Q: What does CHGNet 0.3.0 (machine-learned potential) give for hcp Cd (space group P63/mmc)?
A: The elastic constant C44 is 2.95 GPa, the Voigt-Reuss-Hill Poisson ratio ν_VRH is 0.448, the vL (polycrystal) is 2.325 km s⁻¹, the polycrystalline transverse sound velocity is 0.711 km s⁻¹ and the Debye temperature from elastic constants is 85.27 K.
Measurements on Cd (P63/mmc) find a C44 of 20.4 GPa (single crystal, 298 K), a Poisson's ratio of 0.3 (293 K, isotropic solid), a longitudinal speed of sound of 2780 m/s (293 K), a transverse speed of sound of 1.5 km/s (polycrystal, 293 K) and a Debye temperature of 209 K (calorimetric, low-temperature limit).

Task: estimate the EAM (force field) result for Mg3PdCu8 (space group No. 115).
Answer: elastic constant C44 45.44 GPa